thermal ALD of Ru on Ru(101̄5) using Ru(Me-amd)2(CO)₂ and HCOOH, doses: 10 Pa for 2 s then 100 Pa for 10 s, with 5 s purges, Me-amd: N,N'-dimethylacetamidinate by a mean-field microkinetic model on optB88-vdW//rev-vdW-DF2 (worse than guessing on published processes) (remark: this model missed its lab check; every site acts as a step edge in the model; the precursor already loosens a ligand as it lands; the model has no sink for the precursor's carbon, so any that stays limits growth; no sign that the precursor is stable; near this end, growth that counts as self-limited may still rise with the dose) -> highest temperature of the ALD window, scanned from 50 to 400 °C 400 °C
thermal ALD Rh on Rh(111), pulse sequence Rh(C5H5)(CO)2 → N₂O, doses: 10 Pa for 2 s then 100 Pa for 10 s, with 5 s purges by a mean-field microkinetic model on optB88-vdW//rev-vdW-DF2 (worse than guessing on published processes) (remark: this model missed its lab check; the model has no sink for the precursor's carbon, so any that stays limits growth; no sign that the precursor is stable) -> highest temperature of the ALD window, scanned from 50 to 400 °C 400 °C